First-principles data

r²SCAN gives TiVGe2Si2 (C2, no. 5) an average distance from the V site to its 10 nearest neighbors of 2.682 Å.